the gas-phase dissociative ionization e⁻ + SiEtCl3 → SiEtCl2⁺ + Cl + 2 e⁻; CCSD(T)//ωB97X-D3(BJ) (remark: not checked against measurements); thermochemical threshold energy at 0 K 11.96 eV
the gas-phase dissociative electron attachment e⁻ + GaCl(AsH3) → Ga(AsH3)⁻ + Cl; r2SCAN-D4//ωB97X-D3(BJ) (remark: not checked against measurements); thermochemical threshold energy at 0 K 4.05 eV
the gas-phase dissociative ionization e⁻ + SnCl2 → SnCl⁺ + Cl + 2 e⁻; CCSD(T)//ωB97X-D3(BJ) (remark: not checked against measurements); thermochemical threshold energy at 0 K 11.06 eV
dissociative electron capture by gaseous RhCl₂Br to give RhCl₂ + Br⁻; r2SCAN-D4//ωB97X-D3(BJ) (remark: not checked against measurements; a ground state's spin is unsure); thermochemical threshold energy at 0 K -1.43 eV
gas-phase dissociative ionization e⁻ + MgCp(NCO) → Mg(NCO)⁺ + Cp + 2 e⁻; B2GP-PLYP-D3(BJ)//ωB97X-D3(BJ) (remark: not checked against measurements); thermochemical threshold energy at 0 K 11.43 eV
the gas-phase dissociative ionization e⁻ + ScCl2Br → ScClBr + Cl⁺ + 2 e⁻; B2GP-PLYP-D3(BJ)//ωB97X-D3(BJ) (remark: not checked against measurements); thermochemical threshold energy at 0 K 18.16 eV
the gas-phase ion-pair formation e⁻ + WCl5(OH) → WCl5⁺ + OH⁻ + e⁻; r2SCAN-D4//ωB97X-D3(BJ) (remark: not checked against measurements); thermochemical threshold energy at 0 K 9.83 eV
the gas-phase dissociative ionization e⁻ + P(NH2)3 → P(NH2)2⁺ + NH2 + 2 e⁻; ωB97M-V//ωB97X-D3(BJ) (remark: not checked against measurements); thermochemical threshold energy at 0 K 9.46 eV
dissociative electron capture by gaseous RuO₂F to give RuO₂ + F⁻; CCSD(T)//ωB97X-D3(BJ) (remark: not checked against measurements; some of this molecule's thresholds have a large triples correction); thermochemical threshold energy at 0 K 0.79 eV
the gas-phase dissociative electron attachment e⁻ + Mo(NtBu)2(NH2) → Mo(NtBu)(NH2) + NtBu⁻; r2SCAN-D4//ωB97X-D3(BJ) (remark: not checked against measurements); thermochemical threshold energy at 0 K 4.42 eV
electron-induced loss of a singly charged bromine cation from gas-phase InBr₃ leaving neutral InBr₂ and 2 free electrons; CCSD(T)//ωB97X-D3(BJ) (remark: not checked against measurements); thermochemical threshold energy at 0 K 14.82 eV
EI fragmentation pathway MoS + e⁻ → Mo⁺ + S + 2e⁻ (gas phase); CCSD(T)//ωB97X-D3(BJ) (remark: not checked against measurements; a large triples correction); thermochemical threshold energy at 0 K 10.81 eV
CI₃⁻ + I dissociation channel of electron attachment to an isolated CI₄ molecule; B2GP-PLYP-D3(BJ)//ωB97X-D3(BJ) (remark: not checked against measurements); thermochemical threshold energy at 0 K -0.71 eV
the gas-phase ion-pair formation e⁻ + Si(NH2)3 → Si(NH2)2⁺ + NH2⁻ + e⁻; ωB97M-V//ωB97X-D3(BJ) (remark: not checked against measurements); thermochemical threshold energy at 0 K 9.88 eV
GaI₂⁻ + I dissociation channel of electron attachment to an isolated GaI₃ molecule; PBE0-D3(BJ)//ωB97X-D3(BJ) (remark: not checked against measurements); thermochemical threshold energy at 0 K -0.30 eV
formation of the SiH₃⁺/As(SiH₃)⁻ ion pair in electron collisions with free As(SiH₃)₂ molecules; r2SCAN-D4//ωB97X-D3(BJ) (remark: not checked against measurements); thermochemical threshold energy at 0 K 9.33 eV
the gas-phase dissociative ionization e⁻ + MoO2(acac) → MoO(acac) + O⁺ + 2 e⁻, acac: acetylacetonato; ωB97M-V//ωB97X-D3(BJ) (remark: not checked against measurements; a ground state's spin is unsure); thermochemical threshold energy at 0 K 20.16 eV
gas-phase dissociative electron attachment e⁻ + Et2O → CH3CH2OCH2⁻ + CH3, parent molecule: diethyl ether; ωB97M-V//ωB97X-D3(BJ) (remark: not checked against measurements); thermochemical threshold energy at 0 K 3.77 eV
dipolar dissociation (DD) channel e⁻ + WO₂Cl₂ → Cl⁻ + [WO₂Cl]⁺ + e⁻ (gas phase); PBE0-D3(BJ)//ωB97X-D3(BJ) (remark: not checked against measurements); thermochemical threshold energy at 0 K 10.57 eV
the gas-phase ion-pair formation e⁻ + TMCTS → C4H15O4Si4⁺ (SMILES C[Si]1O[SiH](C)O[SiH](C)O[SiH](C)O1) + H⁻ + e⁻, parent molecule: 2,4,6,8-tetramethylcyclotetrasiloxane; B2GP-PLYP-D3(BJ)//ωB97X-D3(BJ) (remark: not checked against measurements); thermochemical threshold energy at 0 K 9.17 eV
gas-phase ion-pair formation e⁻ + IrCp(cod) → IrCp⁻ + cod⁺ + e⁻, cod: 1,5-cyclooctadiene; ωB97M-V//ωB97X-D3(BJ) (remark: not checked against measurements); thermochemical threshold energy at 0 K 12.60 eV
the gas-phase dissociative ionization e⁻ + SiMe(vinyl) → SiMe⁺ + C2H3 + 2 e⁻; PBE0-D3(BJ)//ωB97X-D3(BJ) (remark: not checked against measurements); thermochemical threshold energy at 0 K 10.63 eV
formation of the CO⁺/RuH₂(CO)⁻ ion pair in electron collisions with free RuH₂(CO)₂ molecules; CCSD(T)//ωB97X-D3(BJ) (remark: not checked against measurements); thermochemical threshold energy at 0 K 14.57 eV
the gas-phase dissociative ionization e⁻ + InMe2(StBu) → InMe2⁺ + StBu + 2 e⁻; PBE0-D3(BJ)//ωB97X-D3(BJ) (remark: not checked against measurements); thermochemical threshold energy at 0 K 8.94 eV